Computed values

According to r²SCAN+rVV10, C6H2F4 (C2/c) has an E_hull of 332 meV/atom, an atomization energy per atom of 5.19 eV/atom and a density of 1.96 g cm⁻³. At the r2SCAN level, Pt3Ga5Si (C2/c) (remark: metallic, and in good metals electrons carry most of the heat) shows a K/G of 6.18, a speed of longitudinal sound waves of 4.05 km s⁻¹, a transverse speed of sound of 1.48 km s⁻¹, an average elastic wave velocity vm of 1.68 km s⁻¹, a Debye temp. of 194 K and a κL,min of 0.59 W/mK. According to r2SCAN, RhPt3Al4 (R3, no. 146) has a 15 component of the elastic stiffness tensor in Voigt notation of -0.1 GPa. According to r²SCAN+rVV10, RhSbBr6 (C2, no. 5) has a mean atomic volume of 29.9 Å³ per atom. According to r2SCAN, Yb2Ni12P7 (P-6, no. 174) has an interband imaginary permittivity ε″ at 3 eV of 9.4 and an interband imaginary permittivity ε″ at 5 eV of 7.2. According to r2SCAN, Ni12AlGe3 (P4/mmm, no. 123) has a magnetic moment of 0.10 μ_B/atom. According to r²SCAN+rVV10, La6Os2PtBr3 (C2/m) has a volume-normalised absorption cross-section of a small spherical particle in water over 400–700 nm of 11 μm²/μm³ and a volume-normalised absorption cross-section of a small spherical particle in water over 700–1350 nm of 8.4 μm²/μm³. At the r2SCAN level, NiCu3 (R-3m, no. 166) (remark: metallic, and in good metals electrons carry most of the heat) shows a K/G of 2.56, a speed of longitudinal sound waves of 5.41 km s⁻¹, a transverse speed of sound of 2.74 km s⁻¹, an average elastic wave velocity vm of 3.07 km s⁻¹, a Debye temp. of 410 K and a κL,min of 1.2 W/mK. According to r2SCAN, Sc6CuZn3 (P21/m, no. 11) has a magnetic moment of 0.00 μ_B/atom. According to HSE06, Cs2ZnO2 (P21/c) has a computed bandgap of 3.13 eV. According to r2SCAN, Ca2MnRh3 (R-3m, no. 166) has an E_f of -0.45 eV/atom. According to r2SCAN, Ca5Al2Si2N8 (Pbcn, no. 60) has an effective mass of electrons along the crystallographic b axis of 0.93 m0, an electron m* (∥ a) of 1.5 m0 and an electron effective mass along the c axis of 1.9 m0. At the r2SCAN level, La3PdPt2In3 (P-62m, no. 189) shows a G of 31.8 GPa, an elastic modulus of 85.3 GPa, a negative ratio of transverse to axial strain of 0.34, a density of 9.65 g cm⁻³, a modulus of hydrostatic compression of 88.5 GPa and a Ranganathan–Ostoja-Starzewski anisotropy index of 0.59. According to r²SCAN+U, SrNi2Fe(PO4)3 (Imma, no. 74) has an electron m* (∥ a) of 24 m0 and an electron effective mass along the c axis of 42 m0. At the r2SCAN level, Tl2BaO4 (Fd-3m, no. 227) shows an average electron effective mass of 0.37 m0. At the HSE06 level, PdAuTeO6 (C2/c, no. 15) shows a computed Eg (direct) of 1.39 eV and a computed Eg (with SOC) of 1.28 eV. According to r²SCAN shifted to the HSE06 gap, NaCaBe2(BO3)2F (Cc, no. 9) has a refractive index n in the crystallographic c direction at λ = 589 nm of 1.56, an a-axis refractive index at 589 nm of 1.61 and a nb(589 nm) of 1.61. According to r²SCAN+rVV10, Ba5Ge2Te2 (Cmce, no. 64) has an E_hull of 0.0 meV/atom, an atomization energy per atom of 4.04 eV/atom, a density of 5.26 g cm⁻³ and an energy of formation including the spin-orbit interaction of -1.338 eV/atom. At the r2SCAN level, Ca2CoGa2 (C2/m, no. 12) shows a dNN(Co–Ga) of 2.43 Å, a dNN(Ca–Ga) of 3.03 Å and a dNN(Ca–Co) of 3.08 Å. At the r2SCAN level, Fe3Si4 (C2/m) shows a DOS(EF) of 0.31 per eV per atom. According to r2SCAN, Zn3In5 (P-1, no. 2) has a mean atomic volume of 22.8 Å³ per atom. At the r2SCAN level, Sr2Ga3Al4Si (P-4m2, no. 115) shows an interband imaginary permittivity ε″ at 3 eV of 20 and an interband imaginary permittivity ε″ at 5 eV of 4.9. At the r2SCAN level, Y2ScMgC (P4/mmm, no. 123) shows a d(log moment)/d(log volume) of 2.06 and a modulus of hydrostatic compression of 74.0 GPa. According to r²SCAN+rVV10 shifted to the HSE06 gap, Pd2AuF6 (C2/m, no. 12) has an index of refraction at 589 nm for light polarized 40° from the c-axis of 2.22, a nb(589 nm) of 2.99 and a principal refractive index at 589 nm (48° from a) of 3.29.